An O atom (neighbours Ga at 1.86 Å (which has 4 O), Zn at 2.01 Å (3 O), Zn at 2.04 Å (4 O), In at 2.56 Å (6 O); 2.45 Å from the defect) at an O vacancy (charge +2; the missing O was bonded to 2 Ga and 2 Zn; nearest metals Zn at 2.1 Å, Ga at 2.3 Å, Ga at 2.4 Å, Zn at 2.4 Å and Ga at 2.9 Å) in underdense amorphous InGaZnO4 of density 5.53 g/cm³ (spectral broadening 1 eV, measured ZnO peak used as the energy calibration standard) was studied in LAK with a full core hole on r²SCAN geometries (remark: such values missed their lab check; a learned potential made the glass), where its onset of the O K-edge absorption (where the cross-section reaches 0.25 Mb) equals 531.46 eV, its centroid of the O K-edge absorption (over 528 to 548 eV) equals 538.33 eV, its peak energy of the O K-edge absorption (1st of 2 peaks) equals 534.4 eV and its peak energy of the O K-edge absorption (2nd of 2 peaks) equals 539.2 eV.
Within r²SCAN with a full core hole, an O atom (of a hydroxyl; neighbours In at 2.15 Å (which has 6 O), In at 2.24 Å (6 O), In at 2.39 Å (5 O); H at 0.981 Å; 0.98 Å from the defect) at interstitial H (charge +1; as a hydroxyl; nearest metals Ga at 2.6 Å, In at 2.6 Å, Ga at 2.7 Å, In at 2.8 Å and In at 3.0 Å) in amorphous In-Ga-Zn oxide (In:Ga:Zn = 2:3:1) (1 eV broadening, energy scale calibrated to ZnO's measured peak) (remark: such values missed their lab check; a learned potential made the glass) is found to have an onset of the O K-edge absorption (where the cross-section reaches 0.25 Mb) of 533.39 eV, a centroid of the O K-edge absorption (over 528 to 548 eV) of 539.30 eV, a peak energy of the O K-edge absorption (1st of 2 peaks) of 538.2 eV and a peak energy of the O K-edge absorption (2nd of 2 peaks) of 543.6 eV.
An O atom (neighbours Ga at 1.86 Å (which has 4 O), Ga at 2.12 Å (5 O), In at 2.18 Å (6 O), In at 2.20 Å (6 O)) in amorphous InGaO_x (In/Ga = 1/2) (sample 1, generated by quenching, no defect introduced, smeared by 1 eV, energy axis anchored to the peak position measured for ZnO) was studied in r²SCAN with a full core hole (remark: such values missed their lab check; a learned potential made the glass), where its onset of the O K-edge absorption (where the cross-section reaches 0.25 Mb) equals 532.41 eV, its centroid of the O K-edge absorption (over 528 to 548 eV) equals 538.74 eV, its peak energy of the O K-edge absorption (1st of 3 peaks) equals 534.4 eV, its peak energy of the O K-edge absorption (2nd of 3 peaks) equals 539.1 eV and its peak energy of the O K-edge absorption (3rd of 3 peaks) equals 544.5 eV.
Within r²SCAN with half a core hole, an O atom (of a hydroxyl; neighbours In at 2.16 Å (which has 6 O), In at 2.45 Å (6 O); H at 0.970 Å; 0.97 Å from the defect) at interstitial H (charge +1; as a hydroxyl; nearest metals In at 2.5 Å, In at 2.7 Å, Ga at 3.0 Å, In at 3.2 Å and In at 3.3 Å) in amorphous In-Ga-Zn oxide (In:Ga:Zn = 1:4:1) (1 eV broadening, energy scale calibrated to ZnO's measured peak) (remark: such values missed their lab check; a learned potential made the glass) is found to have an onset of the O K-edge absorption (where the cross-section reaches 0.25 Mb) of 532.93 eV, a centroid of the O K-edge absorption (over 528 to 548 eV) of 539.45 eV, a peak energy of the O K-edge absorption (1st of 4 peaks) of 536.2 eV, a peak energy of the O K-edge absorption (2nd of 4 peaks) of 537.7 eV, a peak energy of the O K-edge absorption (3rd of 4 peaks) of 539.9 eV and a peak energy of the O K-edge absorption (4th of 4 peaks) of 547.5 eV.
An O atom (neighbours Ga at 1.91 Å (which has 3 O), Ga at 1.98 Å (5 O), Zn at 2.03 Å (4 O), In at 2.29 Å (6 O); 2.97 Å from the defect) at an O vacancy (charge 0; the missing O was bonded to 1 In, 1 Ga and 1 Zn; nearest metals Ga at 1.6 Å, In at 1.6 Å, Zn at 2.0 Å, In at 3.3 Å and Zn at 3.4 Å) in amorphous phase of In-Ga-Zn-O with 2:1:2 cation stoichiometry (spectral broadening 1 eV, measured ZnO peak used as the energy calibration standard) was studied in LAK with a full core hole on r²SCAN geometries (remark: such values missed their lab check; a learned potential made the glass), where its onset of the O K-edge absorption (where the cross-section reaches 0.25 Mb) equals 532.05 eV, its centroid of the O K-edge absorption (over 528 to 548 eV) equals 538.95 eV, its peak energy of the O K-edge absorption (1st of 4 peaks) equals 533.8 eV, its peak energy of the O K-edge absorption (2nd of 4 peaks) equals 536.4 eV, its peak energy of the O K-edge absorption (3rd of 4 peaks) equals 539.2 eV and its peak energy of the O K-edge absorption (4th of 4 peaks) equals 540.5 eV.
Within LAK with a full core hole on r²SCAN geometries, the O atom (of those within 4 Å) whose 1s level changes most at an O vacancy (charge +2) in amorphous GaZnO_x (Ga/Zn = 5/1) (remark: such values missed their lab check; a learned potential made the glass; some sites include a lasting rearrangement of the glass) is found to have an onset of the O K-edge absorption (where the cross-section reaches 0.25 Mb, with 1 eV broadening, calibrated to ZnO's measured peak, mean over 35 sites) of 532.55 eV, an onset of the O K-edge absorption (where the cross-section reaches 0.25 Mb, with 1 eV broadening, calibrated to ZnO's measured peak, lowest of 35 sites) of 531.34 eV, an onset of the O K-edge absorption (where the cross-section reaches 0.25 Mb, with 1 eV broadening, calibrated to ZnO's measured peak, highest of 35 sites) of 533.53 eV, a scatter (1σ) of the onset of the O K-edge absorption (over 35 sites) of 0.46 eV, an onset of the O K-edge absorption (where the cross-section reaches 0.25 Mb, with 1 eV broadening, calibrated to ZnO's measured peak, mean over the 6 sites where it's bonded to 2 Ga and 1 Zn) of 532.46 eV and an onset of the O K-edge absorption (where the cross-section reaches 0.25 Mb, with 1 eV broadening, calibrated to ZnO's measured peak, mean over the 20 sites where it's bonded to 3 Ga) of 532.67 eV.
Within r²SCAN with half a core hole, an O atom (neighbours Ga at 1.86 Å (which has 4 O), Ga at 1.90 Å (5 O), Ga at 1.90 Å (5 O)) in amorphous In-Ga oxide (In:Ga = 1:5) (defect-free, quenched sample 6, 1 eV broadening, energy scale calibrated to ZnO's measured peak) (remark: such values missed their lab check; a learned potential made the glass) is found to have an onset of the O K-edge absorption (where the cross-section reaches 0.25 Mb) of 533.47 eV, a centroid of the O K-edge absorption (over 528 to 548 eV) of 539.44 eV and a peak energy of the O K-edge absorption (the only peak) of 537.5 eV.
Within LAK with a full core hole on r²SCAN geometries, an O atom (neighbours Ga at 1.86 Å (which has 4 O), Ga at 1.94 Å (5 O), Zn at 2.05 Å (5 O), In at 2.36 Å (6 O); 2.26 Å from the defect) at an O vacancy (charge +2; the missing O was bonded to 1 In, 2 Ga and 1 Zn; nearest metals In at 2.3 Å, Ga at 2.3 Å, Ga at 2.4 Å, Zn at 2.9 Å and Ga at 3.0 Å) in amorphous phase of In-Ga-Zn-O with 3:2:1 cation stoichiometry (spectral broadening 1 eV, measured ZnO peak used as the energy calibration standard) (remark: such values missed their lab check; a learned potential made the glass) is found to have an onset of the O K-edge absorption (where the cross-section reaches 0.25 Mb) of 532.25 eV, a centroid of the O K-edge absorption (over 528 to 548 eV) of 538.79 eV, a peak energy of the O K-edge absorption (1st of 3 peaks) of 535.0 eV, a peak energy of the O K-edge absorption (2nd of 3 peaks) of 537.8 eV and a peak energy of the O K-edge absorption (3rd of 3 peaks) of 539.8 eV.
An O atom (neighbours Ga at 1.84 Å (which has 4 O), Zn at 1.90 Å (4 O), Zn at 1.91 Å (4 O); 3.25 Å from the defect) at an O vacancy (charge 0; the missing O was bonded to 2 In and 1 Ga; nearest metals In at 1.3 Å, In at 1.8 Å, Ga at 2.9 Å, Zn at 3.3 Å and Zn at 3.5 Å) in amorphous phase of In-Ga-Zn-O with 1:3:2 cation stoichiometry (spectral broadening 1 eV, measured ZnO peak used as the energy calibration standard) was studied in r²SCAN with half a core hole (remark: such values missed their lab check; a learned potential made the glass), where its onset of the O K-edge absorption (where the cross-section reaches 0.25 Mb) equals 532.64 eV, its centroid of the O K-edge absorption (over 528 to 548 eV) equals 539.15 eV, its peak energy of the O K-edge absorption (1st of 3 peaks) equals 535.9 eV, its peak energy of the O K-edge absorption (2nd of 3 peaks) equals 537.8 eV and its peak energy of the O K-edge absorption (3rd of 3 peaks) equals 543.3 eV.
An O atom (neighbours Zn at 1.85 Å (which has 4 O), Zn at 1.88 Å (4 O), Zn at 1.89 Å (4 O)) in amorphous GaZnO_x (Ga/Zn = 1/2) (sample 7, generated by quenching, no defect introduced, smeared by 1 eV, energy axis anchored to the peak position measured for ZnO) was studied in LAK with a full core hole on r²SCAN geometries (remark: such values missed their lab check; a learned potential made the glass), where its onset of the O K-edge absorption (where the cross-section reaches 0.25 Mb) equals 531.38 eV, its centroid of the O K-edge absorption (over 528 to 548 eV) equals 538.73 eV, its peak energy of the O K-edge absorption (1st of 4 peaks) equals 534.3 eV, its peak energy of the O K-edge absorption (2nd of 4 peaks) equals 537.5 eV, its peak energy of the O K-edge absorption (3rd of 4 peaks) equals 541.1 eV and its peak energy of the O K-edge absorption (4th of 4 peaks) equals 545.7 eV.
An O atom (neighbours Ga at 1.84 Å (which has 4 O), Zn at 1.91 Å (4 O), In at 2.15 Å (5 O)) in amorphous phase of In-Ga-Zn-O with 1:2:1 cation stoichiometry (sample 6, generated by quenching, no defect introduced, smeared by 1 eV, energy axis anchored to the peak position measured for ZnO) was studied in r²SCAN with half a core hole (remark: such values missed their lab check; a learned potential made the glass), where its onset of the O K-edge absorption (where the cross-section reaches 0.25 Mb) equals 531.86 eV, its centroid of the O K-edge absorption (over 528 to 548 eV) equals 538.66 eV, its peak energy of the O K-edge absorption (1st of 3 peaks) equals 538.2 eV, its peak energy of the O K-edge absorption (2nd of 3 peaks) equals 541.8 eV and its peak energy of the O K-edge absorption (3rd of 3 peaks) equals 544.9 eV.
An O atom (neighbours Zn at 1.86 Å (which has 4 O), In at 2.03 Å (5 O), In at 2.12 Å (5 O); 2.11 Å from the defect) at an O vacancy (charge +2; the missing O was bonded to 3 In; nearest metals In at 2.1 Å, In at 2.1 Å, In at 2.7 Å, Zn at 3.0 Å and In at 3.8 Å) in amorphous InZnO_x (In/Zn = 5/1) (spectral broadening 1 eV, measured ZnO peak used as the energy calibration standard) was studied in r²SCAN with half a core hole (remark: such values missed their lab check; a learned potential made the glass), where its onset of the O K-edge absorption (where the cross-section reaches 0.25 Mb) equals 531.56 eV, its centroid of the O K-edge absorption (over 528 to 548 eV) equals 538.65 eV, its peak energy of the O K-edge absorption (1st of 2 peaks) equals 534.3 eV and its peak energy of the O K-edge absorption (2nd of 2 peaks) equals 538.2 eV.
An O atom (of a hydroxyl; neighbours Zn at 1.96 Å (which has 4 O), Zn at 2.06 Å (4 O), In at 2.22 Å (6 O); H at 0.984 Å; 0.98 Å from the defect) at interstitial H (charge +1; as a hydroxyl; nearest metals Zn at 2.4 Å, Zn at 2.4 Å, In at 2.7 Å, In at 2.9 Å and Ga at 3.0 Å) in amorphous phase of In-Ga-Zn-O with 3:1:1 cation stoichiometry (spectral broadening 1 eV, measured ZnO peak used as the energy calibration standard) was studied in r²SCAN with half a core hole (remark: such values missed their lab check; a learned potential made the glass), where its onset of the O K-edge absorption (where the cross-section reaches 0.25 Mb) equals 533.88 eV, its centroid of the O K-edge absorption (over 528 to 548 eV) equals 540.37 eV, its peak energy of the O K-edge absorption (1st of 2 peaks) equals 539.4 eV and its peak energy of the O K-edge absorption (2nd of 2 peaks) equals 546.5 eV.
The O atom (of those within 4 Å) whose 1s level changes most at an O vacancy (charge +2) in amorphous InZnO_x (In/Zn = 1/2) was studied in r²SCAN with half a core hole (remark: such values missed their lab check; a learned potential made the glass; some sites aren't minima in HSE06; some sites include a lasting rearrangement of the glass), where its onset of the O K-edge absorption (where the cross-section reaches 0.25 Mb, with 1 eV broadening, calibrated to ZnO's measured peak, mean over the 10 sites where it's bonded to 1 In and 3 Zn) equals 531.39 eV, its onset of the O K-edge absorption (where the cross-section reaches 0.25 Mb, with 1 eV broadening, calibrated to ZnO's measured peak, mean over the 5 sites where it's bonded to 4 Zn) equals 531.59 eV, its centroid of the O K-edge absorption (over 528 to 548 eV, with 1 eV broadening, calibrated to ZnO's measured peak, mean over 31 sites) equals 538.48 eV, its centroid of the O K-edge absorption (over 528 to 548 eV, with 1 eV broadening, calibrated to ZnO's measured peak, lowest of 31 sites) equals 537.70 eV, its centroid of the O K-edge absorption (over 528 to 548 eV, with 1 eV broadening, calibrated to ZnO's measured peak, highest of 31 sites) equals 539.05 eV and its scatter (1σ) of the centroid of the O K-edge absorption (over 31 sites) equals 0.27 eV.
An O atom (neighbours Ga at 1.82 Å (which has 4 O), Ga at 1.83 Å (4 O), Zn at 2.02 Å (4 O); 2.28 Å from the defect) at an O vacancy (charge +2; the missing O was bonded to 3 Ga; nearest metals Ga at 2.3 Å, Ga at 2.4 Å, Ga at 2.7 Å, Zn at 2.9 Å and Ga at 3.1 Å) in amorphous Ga-Zn oxide (Ga:Zn = 2:1) (1 eV broadening, energy scale calibrated to ZnO's measured peak) was studied in r²SCAN with half a core hole (remark: such values missed their lab check; a learned potential made the glass; includes a lasting rearrangement of the glass), where its onset of the O K-edge absorption (where the cross-section reaches 0.25 Mb) equals 532.78 eV, its centroid of the O K-edge absorption (over 528 to 548 eV) equals 539.28 eV, its peak energy of the O K-edge absorption (1st of 2 peaks) equals 535.9 eV and its peak energy of the O K-edge absorption (2nd of 2 peaks) equals 546.1 eV.